(001)-oriented orthorhombic WNiSi surface (Pnma), 6.9 Å thin film
functional: r2SCAN+rVV10
computed energy gap: 0.0 eV

Pd2Cu (I4/mmm), (101) surface, 13.2 Å film
functional: HSE06
computed energy gap: 0.0 eV